Formula	Space group	Functional	Result
PdMo(NH₃)₄O₄	I4₁/amd, #141	r2SCAN+rVV10	absolute value of eQV_zz/h at the oxygen nucleus 0.698 MHz; max. NQR freq. (O) 0.208 MHz; electric field gradient (EFG) V_zz at nitrogen nuclei -2.77 ×10²¹ V/m²; asymmetry parameter of the electric field gradient at N 0.10; absolute value of eQV_zz/h at the nitrogen nucleus 1.37 MHz; max. NQR freq. (N) 1.06 MHz
NaMg3Al6Si6O18(BO3)3(OH)4	R3m	r²SCAN	absolute value of eQV_zz/h at the magnesium nucleus 6.00 MHz; max. NQR freq. (Mg) 1.79 MHz; electric field gradient (EFG) V_zz at aluminum nuclei 1.62 ×10²¹ V/m²; asymmetry parameter of the electric field gradient at Al 0.56; absolute value of eQV_zz/h at the aluminum nucleus 5.75 MHz; max. NQR freq. (Al) 1.64 MHz
NaTi₃Bi₅	P6/mmm, #191	r2SCAN+rVV10	absolute value of eQV_zz/h at the titanium nucleus 36.0 MHz; max. NQR freq. (Ti) 7.53 MHz
Ga₂SBr₂	P2₁/m, #11	r2SCAN+rVV10	absolute value of eQV_zz/h at the sulfur nucleus 21.8 MHz; max. NQR freq. (S) 11.3 MHz
La₃ZrP₅	P6₃/mcm, #193	r²SCAN	absolute value of eQV_zz/h at the zirconium nucleus 17.0 MHz; max. NQR freq. (Zr) 5.10 MHz
Zr₂TiPdN	P4/mmm, #123	r²SCAN	absolute value of eQV_zz/h at the titanium nucleus 63.2 MHz; max. NQR freq. (Ti) 13.5 MHz; electric field gradient (EFG) V_zz at nitrogen nuclei -1.24 ×10²¹ V/m²; asymmetry parameter of the electric field gradient at N 0.00; absolute value of eQV_zz/h at the nitrogen nucleus 0.611 MHz; max. NQR freq. (N) 0.458 MHz
Sc₃Ru₃GeP₂	P6̄2m, #189	r²SCAN	absolute value of eQV_zz/h at the ruthenium nucleus 42.6 MHz; max. NQR freq. (Ru) 12.2 MHz; electric field gradient (EFG) V_zz at germanium nuclei -3.77 ×10²¹ V/m²; asymmetry parameter of the electric field gradient at Ge 0.00; absolute value of eQV_zz/h at the germanium nucleus 17.9 MHz; max. NQR freq. (Ge) 2.98 MHz
KV(SO₄)₂	R3̄, #148	r2SCAN+U	absolute value of eQV_zz/h at the vanadium nucleus 9.37 MHz; max. NQR freq. (V) 2.01 MHz; electric field gradient (EFG) V_zz at sulfur nuclei -3.13 ×10²¹ V/m²; asymmetry parameter of the electric field gradient at S 0.00; absolute value of eQV_zz/h at the sulfur nucleus 5.25 MHz; max. NQR freq. (S) 2.63 MHz
LiTiP₂O₇ (lithium titanium pyrophosphate)	P2₁, #4	r2SCAN+U	absolute value of eQV_zz/h at the titanium nucleus 44.8 MHz; max. NQR freq. (Ti) 9.53 MHz
Cs8OI3Br3	R-3m	r2SCAN+rVV10	absolute value of eQV_zz/h at the iodine nucleus 55.7 MHz; max. NQR freq. (I) 16.3 MHz; electric field gradient (EFG) V_zz at bromine nuclei 1.62 ×10²¹ V/m²; asymmetry parameter of the electric field gradient at Br 0.13; absolute value of eQV_zz/h at the bromine nucleus 12.1 MHz; max. NQR freq. (Br) 6.06 MHz
Rb₄BeAs₂	R3̄m, #166	r2SCAN+rVV10	absolute value of eQV_zz/h at the arsenic nucleus 30.2 MHz; max. NQR freq. (As) 15.1 MHz
CoIr₂Pd	R3̄m, #166	r²SCAN	absolute value of eQV_zz/h at the palladium nucleus 47.1 MHz; max. NQR freq. (Pd) 14.1 MHz